crystal, case, functional, remark, "Gibbs energy of the fourth transition state relative to the separated reactants (Si-O breaks, 25 °C) [kJ/mol]", Gibbs energy of the product complex relative to the separated reactants (25 °C) [kJ/mol]
Si–O bond cleavage in SiF3-OSi(OH)3 (a cluster model of SiO2) by HF in aqueous solution, "4 additional explicit H₂O, etchant at 1 mol L⁻¹, associative reaction path", LC-ωPBE-D3(BJ)/SMD//B3LYP-D4, this method missed its lab check, 15.4, 3.7